TaNb3W2Mo6 in Immm / r²SCAN / ħω_p (intraband, unscreened) 6.80 eV / smallest principal Drude plasma energy ħω_p 6.40 eV / lowest plasmon energy 11.01 eV / localised surface plasmon Q factor (−ε1/ε2) for 633 nm light 0.11 / solar absorptance of an opaque sample 33 % / visible light transmittance of a 10 nm film 15 %
Sc₅CO₅ in C2/m, monoclinic / r²SCAN / position of the reflectivity dip 720 nm / reflectance at the dip 6 %
Ba3AgF7 in Cmcm / r²SCAN / Vzz at the Ag nucleus 4.46 ×10²¹ V/m² / EFG asymmetry parameter η at the Ag site 0.75
RbHf₂Cl₉ in P2/c, monoclinic / r²SCAN+rVV10 / average QTAIM charge of Rb 0.90 e / average QTAIM charge of Hf 2.46 e / average QTAIM charge of Cl -0.65 e
Ni5Se8 in F-43m / r²SCAN / stiffness matrix element C11 106 GPa / stiffness matrix element C12 54.9 GPa / stiffness matrix element C44 29.9 GPa
SrPd₃Bi₂ in C2/m, monoclinic / r²SCAN / closest Pd–Bi contact distance 2.72 Å / shortest Pd–Pd bond length 2.75 Å / closest Sr–Pd contact distance 3.12 Å
MgHfFe₄ in F4̄3m, cubic / r²SCAN / electronic DOS at the Fermi energy 1.23 per eV per atom
AcV3(BO3)4 in R3 / r²SCAN+U / Vzz at the Ac nucleus -10.2 ×10²¹ V/m² / EFG asymmetry parameter η at the Ac site 0.00 / Vzz at the V nucleus -10.2 ×10²¹ V/m² / EFG asymmetry parameter η at the V site 0.47 / magnitude of e²qQ/h at the V site 12.9 MHz / highest zero-field quadrupole resonance frequency of the V nuclei 2.69 MHz
LaY₂Se₃ in P3̄m1, trigonal / r²SCAN+rVV10 / visible light transmittance of a 10 nm film 74 % / width of the hyperbolic frequency range 0.00 eV / mean imaginary dielectric constant ε₂ due to interband transitions at wavelengths of 800 to 2500 nm 4.5
K₃CuPd₂F₉ in C2/m, monoclinic / r²SCAN / closest Cu–F contact distance 1.92 Å / closest Pd–F contact distance 2.12 Å / closest K–F contact distance 2.80 Å
C₁₄H₁₅Cl₂HgN₃ in P1̄, triclinic / HSE / calculated direct gap Eg^dir 2.52 eV / calculated fundamental gap including spin–orbit effects 2.48 eV / calculated direct band gap with SOC 2.52 eV
CrTi₃S₆ in R3̄, rhombohedral / r²SCAN / enthalpy of formation -1.49 eV atom⁻¹
Tb₂Mg₃Ni₂ in Cmmm, orthorhombic / r²SCAN / incompressibility 55 GPa
C16H12N2OS in P-1 / r²SCAN+rVV10 / valence-band separation Ev1 − Ev2 0.15 eV
CsCoZrSe₃ in P2₁/m, monoclinic / r²SCAN+rVV10 / electron DOS mass mde 1.0 m_0 / effective density of states at the conduction band edge at room temperature 2.5e+19 per cm³ / gap to the next-higher conduction band in the same spin channel 0.23 eV / mh 3.8 m_0 / hole DOS effective mass 7.2 m_0 / valence band effective density of states Nv at room temperature 4.9e+20 per cm³
Cs2TlWF6 in Fm-3m / r²SCAN+U / closest W–F contact distance 2.08 Å / closest Tl–F contact distance 2.64 Å / closest Cs–F contact distance 3.35 Å
C₂H₂AgN₃ in P1̄, triclinic / HSE / calculated E_gap 4.96 eV
MnFe in C2/m, monoclinic / r²SCAN / electron occupation of the 3d subshell per manganese atom 5.7 / centre of gravity of the occupied Mn 3d states with respect to the Fermi energy -2.83 eV / electron occupation of the 3d subshell per iron atom 6.7 / centre of gravity of the occupied Fe 3d states with respect to the Fermi energy -2.83 eV
RbAuSeS₂ in C2/c, monoclinic / r²SCAN+rVV10 / hole mass along an axis tilted 18° from [101] 0.63 m_0 / b-axis hole mass mh,b 2.6 m_0 / hole mass along an axis tilted 10° from [101̄] 3.6 m_0
NaTl₃Cr₂O₈ in P3̄m1, trigonal / HSE / calculated E_gap 3.32 eV
Sc2Mg3Al2 in Cmmm / r²SCAN / Vzz at the Sc nucleus -3.22 ×10²¹ V/m² / EFG asymmetry parameter η at the Sc site 0.16 / magnitude of e²qQ/h at the Sc site 17.1 MHz / highest zero-field quadrupole resonance frequency of the Sc nuclei 3.66 MHz / Vzz at the Al nucleus 1.72 ×10²¹ V/m² / EFG asymmetry parameter η at the Al site 0.43
K₂UTaO₆ in Fm3̄m, cubic / r²SCAN+U / Vzz at the K nucleus 0.00 ×10²¹ V/m² / Vzz at the U nucleus 0.00 ×10²¹ V/m² / Vzz at the Ta nucleus 0.00 ×10²¹ V/m² / Vzz at the O nucleus 1.69 ×10²¹ V/m² / EFG asymmetry parameter η at the O site 0.00 / magnitude of e²qQ/h at the O site 1.05 MHz
potassium metaborate in R3̄c, rhombohedral / r²SCAN / modulus of rigidity (G) 15.5 GPa / Young modulus 40.8 GPa / Poisson's ratio ν 0.32 / mass density 2.40 g/cm³ / hydrostatic bulk modulus 33.3 GPa / universal anisotropy factor AU 1.2 [experimental value: density = 2.3 g/cm³ (298 K)]
YAuS2 in P63/mmc / r²SCAN+rVV10 / stiffness matrix element C11 74.6 GPa / stiffness matrix element C12 33.6 GPa / stiffness matrix element C13 58.4 GPa / stiffness matrix element C33 207 GPa / stiffness matrix element C44 -0.1 GPa
NbCo₂Al₃ in P4/mmm, tetragonal / r²SCAN (remark: metallic, and in good metals electrons carry most of the heat) / ratio of bulk to shear moduli (K/G) 1.50 / speed of sound (longitudinal) 7.15 km/s / sound velocity vT (shear mode) 4.25 km/s / average acoustic velocity 4.70 km/s / θ_Debye 594 K / minimum lattice thermal conductivity 1.6 W/m·K
Ba2AgCo3F12 in C2/m / r²SCAN+U / volume magnetization μ0M 0.092 T
PtGe₂Te₂S₂ in C2/m, monoclinic / r²SCAN+rVV10 / enthalpy of formation -0.29 eV atom⁻¹
CsBaCrCl₆ in P312, trigonal / r²SCAN+U+rVV10 / net magnetic moment μ 0.33 μB per atom
Ag₂FeO₄ in Fddd, orthorhombic / r²SCAN+U / PDOS(EF) of silver 4d orbitals per eV per atom of Ag 0.25 / PDOS(EF) of iron 3d orbitals per eV per atom of Fe 0.15 / PDOS(EF) of oxygen 2p orbitals per eV per atom of O 0.18
CsCuHfTe₃ in P2₁/m, monoclinic / r²SCAN+rVV10 / average QTAIM charge of Cs 0.77 e / average QTAIM charge of Cu 0.18 e / average QTAIM charge of Hf 1.85 e / average QTAIM charge of Te -0.94 e
Y₄SnBi₃ in Pm3̄m, cubic / r²SCAN+rVV10 / lightness (L*) 65 / CIELAB a* (+ red, − green) 2 / CIELAB b* -3 / C* 4
RhIr2Sn4 in C2/m / r²SCAN / imaginary dielectric function ε2 (interband only) at 3 eV 13 / imaginary dielectric function ε2 (interband only) at 5 eV 9.4